DFT results

| crystal | symmetry | case | theory | result |
|---|---|---|---|---|
| Na3Ag2Cl5 | Immm | - | r2SCAN meta-GGA | bulk modulus 35 GPa |
| PdNiSi2(010) slab | Pmn2_1 | 16.1 Å thick layer | DFT (PBEsol) | E_vac − EF 4.84 eV |